Simulation summary

| Crystal | Symmetry | Case | Theory | Remark | Result |
|---|---|---|---|---|---|
| amorphous Al2O3 with 7.2 OH per nm² | - | GaCl3 adsorbed, 1.11 nm² cell | optB88-vdW//r2SCAN+rVV10 | not checked against measurements; includes a surface proton's move; one patch of a glass that a learned potential made; the slab has a lower form | adsorption energy for molecular (undissociated) adsorption, negative if favourable -2.04 eV |
| methylated amorphous SiO2 (a model of SiOCH), with 2.8 Si-CH3 and 1.4 OH per nm² | - | reaction O-[C4H12NSi]* + MoO2Cl2 → O-MoOCl2(O[C4H12NSi])* at a full inhibitor layer of bis(dimethylamino)dimethylsilane (bound by SiMe2(NMe2)2 + H* → SiC4H12N* + C2H7N; 0.7 per nm²), 1.45 nm² cell, gas at 10 Pa | transition-state theory on HSE06-D3(BJ)//r2SCAN+rVV10 | not checked against measurements; from a constrained structure, not a true saddle; one patch of a glass that a learned potential made; the product can fall back, so it assumes a further step that takes 1 s; the slab may have a lower form; with estimated vibrations | log10 of the net turnover frequency in s⁻¹ at 250 °C, neglecting competing reactions -12.9; log10 of the net turnover frequency in s⁻¹ at 400 °C, neglecting competing reactions -10.8; log10 of the net turnover frequency in s⁻¹ at 550 °C, neglecting competing reactions -11.2 |
| 4H-CSi | P6_3mc | fluorine interstitial paired with a silicon vacancy, 4H polytype, charge -2, spin 1/2, on the quasi-cubic site of Si, about Cs symmetry, nucleus: Si with 4 C at 1.83 to 1.90 Å, 1.83 Å from the atom with the most spin | DD-PBE0 on HSE06 geometries | - | net spin within the atom's Voronoi cell 0.017 electrons |
| Si | Fd-3m | under a constant hydrostatic tension of 2 GPa, in tension along [100], other stresses relaxed, stress and strain counted from the hydrostatic state | DFT (r2SCAN) | - | lateral strain in the [010] direction at 1% elongation -0.2 %; lateral strain in the [010] direction at 2.5% elongation -0.6 %; lateral strain in the [010] direction at 5% elongation -1.1 %; lateral strain in the [010] direction at 7.5% elongation -1.5 %; lateral strain in the [010] direction at 10% elongation -1.9 %; lateral strain in the [010] direction at 12.5% elongation -2.2 % |
| beta-Ga2O3 | C2/m | nitrogen-on-oxygen substitution paired with a nitrogen-on-oxygen substitution, charge +1, spin 1/2, on the O site with 3 Ga at a mean 1.87 Å and the O site with 3 Ga at a mean 1.87 Å, about C2h symmetry, nucleus: Ga with 3 O at 1.82 to 1.87 Å and 1 N at 1.97 Å, 1.97 Å from the atom with the most spin, mean of 4 alike | hybrid DFT (HSE06) | this charge is never the stable one | ⁶⁹Ga quadrupolar coupling constant CQ 26.2 MHz; EFG asymmetry (Vxx − Vyy)/Vzz 0.72; net spin within the atom's Voronoi cell 0.009 electrons; l = 1 component of the spin population in the atom's PAW sphere 0.004 electrons; atomic d spin population ρd (PAW sphere) 0.006 electrons |
| Si dangling bond backed by two C and one N near the nitrided SiO2/4H-SiC(11-20) interface | - | 0.6 Å into the 4H-SiC from interface 1, total charge 0, reaction: Si-H + HF → Si-F + H2 | r2SCAN + harmonic transition-state theory | one path at one site in one model; only H's modes are counted; no tunnelling; not checked against measurements | forward H/D kinetic isotope effect at 125 °C 3.5; forward H/D kinetic isotope effect at 400 °C 2.3 |
| Ti(NMe2)4 adsorbed on β-Si3N4(0001) with 6.0 F and 6.0 NH per nm² | - | adsorbed as the whole molecule, 0.67 per square nanometre | RPBE-D3//r2SCAN+rVV10 | not checked against measurements | ΔE_ads (negative means binding) -0.62 eV |
| bare ruthenium(0001) | - | reaction [C2H5O]* + RuCp2 → C5H5* + [C2H5O]Ru(C5H5) (RuCp2 = bis(cyclopentadienyl)ruthenium) at a full inhibitor layer of ethanol (bound by EtOH → C2H5O* + ½ H2; 5.7 per nm²), at a gas pressure of 10 Pa, in a 1.57 nm² simulation cell | transition-state theory on r2SCAN+rVV10 | not checked against measurements; a lower path may exist; from a constrained structure, not a true saddle; with estimated vibrations | log10 of the net turnover frequency in s⁻¹ at 150 °C, neglecting competing reactions -34.9; log10 of the net turnover frequency in s⁻¹ at 250 °C, neglecting competing reactions -28.3; log10 of the net turnover frequency in s⁻¹ at 350 °C, neglecting competing reactions -23.8 |